{"compound": "Eu2SnS4", "space_group": "No. 55", "method": "r²SCAN+rVV10", "bandwidth of hyperbolic dispersion [eV]": 0.00, "mean imaginary part of the interband dielectric function from 800 to 2500 nm": 5.8}
{"compound": "Mg2Ir2Si", "space_group": "Immm", "method": "DFT-r2SCAN", "bandwidth of hyperbolic dispersion [eV]": 0.00, "mean imaginary part of the interband dielectric function from 800 to 2500 nm": 18}
{"compound": "La3Mg3Ir2Pd", "space_group": "No. 189", "method": "DFT-r2SCAN", "bandwidth of hyperbolic dispersion [eV]": 0.00, "mean imaginary part of the interband dielectric function from 800 to 2500 nm": 46}
{"compound": "TiTa2W3", "space_group": "No. 123", "method": "DFT-r2SCAN", "bandwidth of hyperbolic dispersion [eV]": 0.00, "mean imaginary part of the interband dielectric function from 800 to 2500 nm": 23}
{"compound": "YbSi2", "space_group": "No. 141", "method": "DFT-r2SCAN", "bandwidth of hyperbolic dispersion [eV]": 0.00, "mean imaginary part of the interband dielectric function from 800 to 2500 nm": 43}
{"compound": "Y6Mg5Bi", "space_group": "No. 71", "method": "DFT-r2SCAN", "bandwidth of hyperbolic dispersion [eV]": 0.00, "mean imaginary part of the interband dielectric function from 800 to 2500 nm": 27}
{"compound": "Ta4WMo3", "space_group": "No. 47", "method": "DFT-r2SCAN", "bandwidth of hyperbolic dispersion [eV]": 0.00, "mean imaginary part of the interband dielectric function from 800 to 2500 nm": 29}
{"compound": "La5CO4", "space_group": "No. 87", "method": "DFT-r2SCAN", "bandwidth of hyperbolic dispersion [eV]": 0.00, "mean imaginary part of the interband dielectric function from 800 to 2500 nm": 5.7}